Simulation summary

α-quartz silicon dioxide (space group P3_221), complex of an oxygen-site vacancy and a magnesium dopant on a silicon site, charge +1, spin 1/2, about C1 symmetry, nucleus: O with 1 Si at 1.67 Å and 1 Mg at 1.96 Å, with the most spin by DD-PBE0 on HSE06 geometries (remark: HSE06, which gave the structure, may spread the hole too far) -> ¹⁷O A_iso -57.8 MHz, ¹⁷O anisotropic HFCC A_aniso (A∥ = A_iso + 2A_aniso) -136 MHz, electric quadrupole interaction constant eQV_zz/h of O-17 -15.5 MHz, spin density integrated over the atom's Voronoi cell 0.920 electrons
monoclinic hafnia (space group P2_1/c), ruthenium dopant on a hafnium site, charge +1, spin 3/2, about C1 symmetry, nucleus: O with 1 Ru at 2.06 Å and 3 Hf at 2.18 to 2.31 Å, 2.06 Å from the atom with the most spin by r2SCAN on HSE06 geometries (remark: in a test radical the isotropic part was over 25% off the all-electron value) -> ¹⁷O A_iso -6.46 MHz, ¹⁷O anisotropic HFCC A_aniso (A∥ = A_iso + 2A_aniso) 2.73 MHz
alpha-Al2O3 (space group R-3c), vacancy of O, charge -1, spin 1/2, about C1 symmetry, nucleus: O with 4 Al at 1.84 to 2.04 Å, 2.04 Å from the atom with the most spin by PBEsol on HSE06 geometries (remark: this charge is never the stable one) -> ¹⁷O A_iso -52.7 MHz, ¹⁷O anisotropic HFCC A_aniso (A∥ = A_iso + 2A_aniso) -5.44 MHz, electric quadrupole interaction constant eQV_zz/h of O-17 2.50 MHz, spin density integrated over the atom's Voronoi cell 0.048 electrons